silanol-terminated SiO2 (α-cristobalite, (101) face) with 4.9 single ≡Si–OH sites per nm², O atom (in C8H21HfN2O2; bonded to H and C; accepting 2 H bonds from O, donating an H bond to O) of the adsorbed product of the step O-Hf(NEtMe)3* + glycol → O-Hf(NEtMe)2(OCH2CH2OH)* + HNEtMe (earlier: Hf(NEtMe)4 binds at O-H and loses NEtMe as HNEtMe), adsorbate coverage of 0.61 per nm² / r2SCAN ΔSCF on r2SCAN+rVV10 geometries (remark: its lab check passed, but had no case like this; the product may have lower forms) / O 1s binding energy (referenced to the vacuum level of the adsorbate-free surface, calibrated to one measured line) 539.10 eV / O 1s relative binding energy (substrate line set to zero) 1.13 eV / initial-state term of ΔEB(O 1s) relative to the substrate line 1.00 eV / O 1s final-state shift vs. the substrate line 0.13 eV